| Crystal | Symmetry | Case | Functional | Remark | Theoretical band-gap energy [eV] |
|---|---|---|---|---|---|
| Ca₂₇SiC₂₆Se₉ | No. 156 | - | B3LYP | - | 2.29 |
| Cs2PrTe2I | P-3m1 | - | HSE06 | 4f levels left out | 2.23 |
| CuGa₂TaN₄ | No. 31 | - | DD-r2SCANH with spin-orbit coupling | - | 2.50 |
| ScSbO₄ | No. 13 | - | HSE06 | - | 4.04 |
| Bi12In19IrO48 | P-1 | - | r2SCANh | - | 2.32 |
| BaBeHF₃ | No. 62 | - | G0W0 with spin-orbit coupling | - | 9.66 |
| GaAlSe₃ | No. 62 | - | HSE06 | - | 2.82 |
| BaBON | No. 161 | - | HSE06 | - | 4.12 |
| Mg₆SbPN₂ | No. 225 | start: r²SCAN | GW (G₀W₀@r2SCAN) | - | 2.30 |
| TmAl26B54 | P6/mmm | - | r2SCAN | 4f levels left out | 0.00 |
| ordered Ba₀.₇₅Sr₀.₂₅HfO₃ | No. 139 | - | HSE06 | - | 5.21 |
| Cs₂MgGeSe₄ | No. 134 | - | HSE06+D3 | - | 1.65 |
| H2Si2O3 | R3m | - | r2SCAN+D4 | - | 7.03 |
| NaZnF3 | Pnma | - | HSE06 | - | 6.30 |
| Mn₃V₂O₈ | No. 212 | - | HSE06 | - | 3.39 |
| Ca9Bi2Te6 | P21/c | - | HSE06 | - | 1.62 |